ScSn2Ge (space group Cmcm) was studied in DFT-PBEsol, where its density of states within about 0.4 eV of the Fermi level equals 0.454 states/eV per atom.